Computed values

NdNiRuAs$_2$ in P4/nmm, #129; DFT-r2SCAN; formation energy from the elements: -0.9 eV per atom
BaSrCdTe$_3$ in Pnma, #62; r2SCAN+rVV10; formation energy from the elements: -1.5 eV per atom
CuIn in P6/mmm, #191; DFT-r2SCAN; formation energy from the elements: -0.1 eV per atom
ScZrS$_3$ in P3m1, #156; DFT-r2SCAN; formation energy from the elements: -1.9 eV per atom
CsLiS in P4/nmm, #129; r2SCAN+rVV10; formation energy from the elements: -1.4 eV per atom
NaGdCu$_2$P$_2$ in P$\bar{3}$m1, #164; DFT-r2SCAN; formation energy from the elements: -0.8 eV per atom
Ba$_3$YTe$_2$Se$_3$ in P6$_3$/mcm, #193; r2SCAN+rVV10; formation energy from the elements: -2.1 eV per atom
niobium oxide dichloride in C2/m, #12; r2SCAN+rVV10; formation energy from the elements: -2.1 eV per atom [measured: NbOCl2 (C2): formation enthalpy = -185.1 kcal/mol (298 K)]